{"compound": "AbbA AcB-stacked antiparallel heterobilayer of CdBr2 on InSe", "system": "site order bottom to top, uppercase = anion, coherently strained layers", "method": "HSE06-D3(BJ) on r2SCAN+rVV10 geometries", "remark": "not checked against measurements; sensitive to the layer spacing, which this method didn't relax", "energy relative to AbbA BaC stacking [meV per unit cell]": 100.11}
{"compound": "amorphous InGaZnO4 of low density (5.24 g/cm³)", "system": "Ga atom (bonded to 4 O; 3.69 Å from the defect) at an O vacancy holding two H (charge +2; as one H on metal and a hydroxyl; the missing O was bonded to 2 Ga and 2 Zn; nearest metals Ga at 1.8 Å, Ga at 1.9 Å, Zn at 2.6 Å, Zn at 3.4 Å and Zn at 3.6 Å)", "method": "HSE06 on r2SCAN geometries", "remark": "such values missed their lab check; a learned potential made the glass; includes a lasting rearrangement of the glass", "quadrupole coupling C_Q of ⁷¹Ga [MHz]": -7.5}
{"compound": "formation of Rh(CH3C(O)CHC(CH2)O)(acac)* and H* from Rh(acac)2* on Rh(211)", "system": "acac: acetylacetonate", "method": "optB88-vdW//rev-vdW-DF2", "remark": "this method puts whole depositions too far uphill", "reaction energy (each species adsorbed separately) [eV]": -0.36}
{"compound": "Ge(100)-(2×1), with one H on each dimer atom", "system": "band of the C-H stretch of CH2 bonded to C and N (mixed with the symmetric C-H stretch of CH3 bonded to N; antisymmetric C-H stretch of CH2 bonded to C and N; the lower in wavenumber of 2 such; one mode per cell) at the reacting site after the step Ge-H* + Hf(NEtMe)4 → Ge-Hf(NEtMe)3* + HNEtMe, 1.3 nm² cell", "method": "GGA-PBEsol", "remark": "not checked against measurements; the product may have lower forms; rough, from few k-points", "infrared intensity (per cell, summed over both in-plane directions) [km/mol]": 54}
{"compound": "Si-doped Ge (Fd-3m, 3.12 at.% substitutional Si, 1.4×10²¹ cm⁻³)", "system": "periodically doped with neutral impurities, r2SCAN cell parameters from before doping, excluding SOC, CB edge read at the L point", "method": "HSE06 on r2SCAN geometries", "remark": "not checked against measurements", "shift of the valence band edge on doping (aligned at the host's cores) [eV]": -0.020, "spectral weight kept by the valence band edge [%]": 100, "share of the valence band edge on Si [%]": 1.9, "shift of the conduction band edge on doping (aligned at the host's cores) [eV]": 0.007, "spectral weight kept by the conduction band edge [%]": 99, "share of the conduction band edge on Si [%]": 2.6}
{"compound": "CH3CH(CH3)NCCH2(a) → CH3CH(CH3)N(a) + CH2C(a), NiAl(110), Al/Ni termination", "method": "rev-vdW-DF2", "remark": "not checked against measurements", "reaction energy (each species adsorbed separately) [eV]": -0.18}
{"compound": "gaseous Zr(OtBu)⁺", "system": "triplet, cation of: (tert-butoxo)zirconium", "method": "ωB97M-V//ωB97X-D3(BJ)", "remark": "the singlet is spin-contaminated, so the true gap is probably about twice this", "electronic energy of the singlet relative to the triplet [eV]": 0.16}
{"compound": "bare (-111) surface of monoclinic HfO2", "system": "O atom (bonded to Mo, and to Hf of the surface) of intact adsorbed MoO2Cl2, areal coverage of 0.76 per square nanometer", "method": "r2SCAN ΔSCF on r2SCAN+rVV10 geometries", "remark": "its lab check passed, but had no case like this", "core-level O 1s binding energy (from the vacuum level of the adsorbate-free surface, calibrated to one measured line) [eV]": 536.05, "core-level O 1s binding-energy shift (relative to the substrate's own line) [eV]": 0.56, "initial-state part of the O 1s shift (relative to the substrate's own line) [eV]": 0.81, "final-state (screening) part of the O 1s shift (relative to the substrate's own line) [eV]": -0.25}
{"compound": "the gas-phase ion-pair formation e⁻ + VOCl → VO⁺ + Cl⁻ + e⁻", "method": "CCSD(T)//ωB97X-D3(BJ)", "remark": "not checked against measurements; some of this molecule's thresholds have a large triples correction", "thermochemical threshold energy at 0 K [eV]": 8.21}
{"compound": "amorphous In-Zn-O with In:Zn = 1:1", "system": "Zn atom (bonded to 4 O at 1.98 to 2.04 Å), pristine structure from quench run 3", "method": "r2SCAN meta-GGA", "remark": "such values missed their lab check; a learned potential made the glass; the sign means little, as η is near 1", "quadrupole coupling C_Q of ⁶⁷Zn [MHz]": 17.5, "field-gradient asymmetry η": 1}
{"compound": "gas-phase reaction BH2(OH) → BH + H2O", "method": "CCSD(T)//PBE0-D3(BJ)", "remark": "not checked against measurements", "activation enthalpy at 298 K (one step) [kJ/mol]": 470.9}
{"compound": "OH-covered Cu2O(100) (5.6 bridging OH per nm²), a model for native Cu oxide", "system": "H2O adsorbed on a full inhibitor layer of butylphosphonic acid (bound by BuPO3H2 + OH* → PC4H10O3* + H2O; 5.6 per nm²), 1.43 nm² surface unit cell", "method": "rev-vdW-DF2//r2SCAN+rVV10", "remark": "r2SCAN+rVV10 missed its lab check on layers' densities and losses", "molecular adsorption energy (negative if bound) [eV]": -0.12}
{"compound": "C at the Σ5 (001) twist grain boundary in bcc Mo", "system": "1.01 solute atoms per nm²", "method": "RPBE", "remark": "the same calculation in r2SCAN missed its lab check", "segregation energy from its most stable site in bulk Mo (negative if bound) (most stable site) [eV]": -2.69}
{"compound": "one S atom on free-standing monolayer h-BN with a divacancy", "system": "at the transition state for passing through", "method": "r2SCAN+rVV10", "remark": "bonds of the sheet break open; the top is no saddle, but the path's highest minimum", "distance from the sheet's mid-plane [Å]": 0.31, "Bader charge of S [e]": -0.51, "magnetic moment in the PAW sphere of S [μB]": 0.00, "shortest distance from the guest S to the sheet's B [Å]": 1.88, "shortest distance from the guest S to the sheet's N [Å]": 1.96, "largest displacement of an atom of the sheet [Å]": 0.45}
{"compound": "CaBe2Ge2", "space_group": "P4/nmm", "system": "DFT-r2SCAN optimised crystal structure", "method": "r2SCAN + Boltzmann transport with a constant mean free path", "remark": "not checked against measurements", "transverse orbital magnetoresistance Δρ/ρ (averaged over three axes, with field times mean free path at 100 T nm) [%]": 1.9, "transverse orbital magnetoresistance Δρ/ρ (averaged over three axes, with field times mean free path at 1000 T nm) [%]": 78, "longitudinal orbital magnetoresistance Δρ/ρ (averaged over three axes, with field times mean free path at 100 T nm) [%]": 0.79, "longitudinal orbital magnetoresistance Δρ/ρ (averaged over three axes, with field times mean free path at 1000 T nm) [%]": 11}
{"compound": "adsorbate-free TiN(100)", "system": "ordered monolayer of the carboxylic acid C13H26O2 (R-COOH → RCOO* + ½ H2, R = dodecyl), areal density 3.2 nm⁻², 2-molecule supercell", "method": "BEEF-vdW on rev-vdW-DF2 geometries", "remark": "not checked against measurements", "reaction energy per molecule (from the uncoated surface and the gas, negative if favourable) [eV]": -2.82, "work function of the uncoated surface [eV]": 3.14}